Simulation summary

Pd₂PtZn₃ intermetallic (space group Cmmm, #65), (131) slab by PET-MAD => adsorption energy of intact CH₄ from a machine-learned potential, with geometries optimized by the same potential -0.12 eV, E_ads(dissociated CH₄, adjacent fragments, MLIP//MLIP) 0.48 eV